C4H8CaO10P2 [P2/c] by r²SCAN with spin–orbit coupling → energy separation of the spin-split valence bands 0.00 meV, VB spin-splitting coefficient α 0.00 eV Å, CB spin splitting 0.00 meV, conduction-band spin-splitting coefficient α 0.00 eV Å
tetragonal SrCu2GeS4 [#121] by r²SCAN with spin–orbit coupling → energy separation of the spin-split valence bands 0.00 meV, CB spin splitting 0.00 meV
triclinic PbAuF4 [#2] by r²SCAN with spin–orbit coupling → energy separation of the spin-split valence bands 0.00 meV, VB spin-splitting coefficient α 0.00 eV Å, CB spin splitting 0.00 meV, conduction-band spin-splitting coefficient α 0.00 eV Å
wurtz-stannite Ag2CdSiS4 by r²SCAN with spin–orbit coupling → energy separation of the spin-split valence bands 1 meV, VB spin-splitting coefficient α 0.07 eV Å, CB spin splitting 0.00 meV
tetragonal Sr2BeGe2O7 [#113] by r²SCAN with spin–orbit coupling → energy separation of the spin-split valence bands 1 meV, CB spin splitting 0.00 meV
monoclinic Na2LiBiMg2O6 [#12] by r²SCAN with spin–orbit coupling → energy separation of the spin-split valence bands 0.00 meV, VB spin-splitting coefficient α 0.00 eV Å, CB spin splitting 0.00 meV, conduction-band spin-splitting coefficient α 0.00 eV Å
triclinic C5H7N3O4 [#2] by r²SCAN with spin–orbit coupling → energy separation of the spin-split valence bands 0.00 meV, VB spin-splitting coefficient α 0.00 eV Å, CB spin splitting 0.00 meV, conduction-band spin-splitting coefficient α 0.00 eV Å
monoclinic CuGa2Te3I [#8] by r²SCAN with spin–orbit coupling → energy separation of the spin-split valence bands 9 meV, VB spin-splitting coefficient α 0.24 eV Å, CB spin splitting 25 meV
orthorhombic Rb2CuBr3 [#62] by r²SCAN with spin–orbit coupling → energy separation of the spin-split valence bands 0.00 meV, VB spin-splitting coefficient α 0.00 eV Å, CB spin splitting 0.00 meV, conduction-band spin-splitting coefficient α 0.00 eV Å
trigonal Rb3CaZn2F9 [#164] by r²SCAN with spin–orbit coupling → energy separation of the spin-split valence bands 0.00 meV, VB spin-splitting coefficient α 0.00 eV Å, CB spin splitting 0.00 meV, conduction-band spin-splitting coefficient α 0.00 eV Å
Hg3HfS2Cl6 [P21/c] by r²SCAN with spin–orbit coupling → energy separation of the spin-split valence bands 0.00 meV, VB spin-splitting coefficient α 0.00 eV Å, CB spin splitting 0.00 meV, conduction-band spin-splitting coefficient α 0.00 eV Å
C15H14O4 [P-1] by r²SCAN with spin–orbit coupling → energy separation of the spin-split valence bands 0.00 meV, VB spin-splitting coefficient α 0.00 eV Å, CB spin splitting 0.00 meV, conduction-band spin-splitting coefficient α 0.00 eV Å
orthorhombic BaMg2Ti2O7 [#44] by r²SCAN with spin–orbit coupling → energy separation of the spin-split valence bands 0.00 meV, CB spin splitting 0.00 meV
orthorhombic Ba5Ga4Te4S7 [#44] by r²SCAN with spin–orbit coupling → energy separation of the spin-split valence bands 0.00 meV, VB spin-splitting coefficient α 0.06 eV Å, CB spin splitting 0.00 meV, conduction-band spin-splitting coefficient α 0.21 eV Å
monoclinic diindium trisulfide [#12] by r²SCAN with spin–orbit coupling → energy separation of the spin-split valence bands 0.00 meV, VB spin-splitting coefficient α 0.00 eV Å, CB spin splitting 0.00 meV, conduction-band spin-splitting coefficient α 0.00 eV Å
monoclinic AuAlS2 [#15] by r²SCAN with spin–orbit coupling → energy separation of the spin-split valence bands 0.00 meV, VB spin-splitting coefficient α 0.00 eV Å, CB spin splitting 0.00 meV, conduction-band spin-splitting coefficient α 0.00 eV Å